Calculated properties

Formula; Space group; Case; Functional; Remark; Result
tetragonal TiAlN₂; I4₁/amd, no. 141; Au at the Al position, ordered alloy; optB86b-vdW on r2SCAN geometries; not checked against measurements; dissolution energy of Au with elemental bulk Au and Al as reference states 6.96 eV
CoAl; Pm-3m; Cl trapped at a vacancy of Co, Cl next to 8 Al and 5 Co, including the vacancy's formation, Cl taken from HCl with release of H2, removed Co referred to the pure element; r2SCAN+rVV10 on rescaled r2SCAN geometries; "not checked against measurements; run without spin, though r2SCAN would give the crystal moments"; "solution energy without ZPE correction 5.62 eV; dissolution energy with r2SCAN zero-point correction 5.60 eV"
hexagonal hafnium; P6₃/mmc, no. 194; Co on a lattice site; r2SCAN meta-GGA; not checked against measurements; E_sol(Co) vs. bulk Co 0.86 eV
cubic molybdenum; Im3̄m, no. 229; Ag on a lattice site; r2SCAN meta-GGA; not checked against measurements; E_sol(Ag) vs. bulk Ag 2.06 eV